Computed values

An N atom (in C6H15NSi; bonded to 2 C and Si, and to Ta of the surface) of reacted SiH3(NiPr2) (split into C6H16NSi (on N and Ta) and H (on Ta)) on clean (100) facet of the cubic polymorph of TaN (distorted structure) (surface coverage 0.65 nm⁻²) was studied in r2SCAN+rVV10 (remark: the thin slab distorts; the surface is metastable, as it has a lower form; other products may be lower), where its minimum bond distance r$_{min}$(N–C) equals 1.51 Å, its max. N-C bond distance equals 1.52 Å, its bond length d(N-Si) equals 1.90 Å, its length of the N-Ta bond to the substrate equals 2.36 Å and its height along the surface normal, measured from the adsorbate-free slab's topmost heavy atom equals 1.9 Å.